DFT results

We ran r2SCAN+rVV10 on the etch step H2O2(g) → H2O (near the surface, with no covalent bond to it) + O (on the site's own Si and its neighbour H), with the surface's Si-H parted (the first reaction of H2O2 near the Si-Si back bond of (*Si)(*SiH)2SiH) on Si(110) with a single hydrogen atom chemisorbed on each first-layer silicon atom (1.25 nm² cell) and found that its out-of-plane dipole change per cell at the transition state (relative to the surface before reaction, positive outwards) is -0.09 e Å, its charge q on the reacting Si at the TS geometry by Hirshfeld partitioning is 0.00 e and its out-of-plane dipole change per cell with the reaction products still adsorbed (relative to the surface before reaction, positive outwards) is 0.01 e Å.